Simulation summary

formula; symmetry; case; theory; result
Co8Li3Si8Ti3V5; R3m; -; r2SCAN meta-GGA; volume per atom 12.4 Å³ per atom
La2O4; C2/m; -; r2SCAN meta-GGA; "ρ 6.11 g/cm^3; signed distance to the hull of all other phases (positive above) -67 meV/atom; cohesive energy 6.34 eV atom⁻¹"
Mo3N4; P6_3/m; (21-30) slab; r2SCAN meta-GGA; work function 5.04 eV
Ir3GaSb; P4/nmm; -; r2SCAN meta-GGA; net spin moment 0.00 μB/atom
PtSr2; Fm-3m; -; r2SCAN+rVV10; "elastic shear modulus 15 GPa; elastic modulus 40 GPa"
Ga3Mg2Pt; P6_3/mmc; spin-paired calculation; r2SCAN meta-GGA; E_f -0.47 eV atom⁻¹
Mn4Fe(OH)10F9·2H2O; P1; -; HSE06 hybrid DFT; computed direct band gap 3.01 eV
Al2FeRe2Ti; C2/m; (310) slab; r2SCAN meta-GGA; specific surface energy 2.16 J m⁻²
Bi2CsGa4Si8Zr14; Immm; -; r2SCAN meta-GGA; net spin moment 0.00 μB/atom
Ba2KPt8; P3m1; -; r2SCAN meta-GGA; volume per atom 20.1 Å³ per atom
KNaTe; Pnma; -; r2SCAN+rVV10; bulk modulus B0 20 GPa
B2O4Ra; R3c; -; HSE06 hybrid DFT; computed bandgap energy 6.25 eV